DFT results

1. Ba3Mg2 (P-3m1): r2SCAN meta-GGA intrinsic resistivity at 300 K 111.5 μΩ-cm